Computed values

compound  space group  system  theory  remark  result  lab value
AsInO4  I-4, No. 82  cell parameters taken from InPO4  r²SCAN  -  calculated smallest direct gap 3.844 eV  -
CsIO3  R3m, No. 160  -  PBEsol  without LO-TO splitting  highest zone-center phonon 725 cm-1  -
platinum selenide (PtSe2)  Fd-3m, No. 227  cell parameters taken from PtS2  TASK  -  calculated smallest direct gap 0.963 eV  -
NaCl-type InSe  -  biaxial ε∥ = +2.25%, (001) plane  r²SCAN  doubtful: the k-mesh, or the interpolation on it, may be too coarse; without LO-TO splitting  highest zone-center phonon 128 cm-1  unstrained InSe (γ (3R), R3m): highest zone-centre phonon 225 cm⁻¹ (single crystal, A1 nonpolar mode, Raman scattering)
AgAsSc2Se2  I-4m2, No. 119  -  PBEsol  -  calculated smallest direct gap 1.437 eV  -
BeZn3S4  I-42m  -  BLYP  -  electron effective mass 0.23 m_e  -
Br3INb2O2  P1, No. 1  uniaxial strain ε = +3% along [010]  HISS  -  calculated band gap 2.06 eV  -
ordered GaSb0.875As0.125  F-43m, No. 216  -  r²SCAN  -  volume 28.1 Å³/atom  -
titanium rhodium silicide (TiRh2Si)  Fmmm, No. 69  -  PBEsol  doubtful: it relaxed to a cell whose proportions differ from the given one's by over 8%  density of states within about 0.4 eV of the Fermi level 0.546 states/eV per atom  -
lanthanum iron nickel oxide (La2FeNiO6)  R-3, No. 148  -  rVV10  -  magnetic moment 0.40 μB/atom  -
GeO8SiZr2  I-4m2, No. 119  biaxial ε∥ = -1%, (110) plane  PBEsol  -  volume 11.2 Å³/atom  -
Ge2Se3TeY6  C2, No. 5  -  PBEsol  -  density of states within about 0.4 eV of the Fermi level 0.312 states/eV per atom; highest zone-centre vibration of the computed cell 216.2 cm⁻¹; energy of mixing from Y3GeTe2 and Y3GeSe2 in the Immm structure 10.91 meV/atom  -
PbTiF6  Fm-3m  -  vdW-DF-cx  without LO-TO splitting  highest zone-center phonon 624 cm-1  -
Rb3S2Se2Ta  Fmm2, No. 42  -  PET-OMAD-S (machine-learned potential)  -  formation energy -1.17 eV/atom  -
3R-GaSe  -  uniaxial strain ε = +0.8% along [11-20]  BEEF-vdW  doubtful: the differences between the cells may be largely numerical noise or rounding  lowest optical phonon at the zone centre (negative if imaginary) 49.93 cm⁻¹  -
magnesium germanide (MgGe2)  R-3m, No. 166  -  HSE06  -  formation energy -0.03 eV/atom  -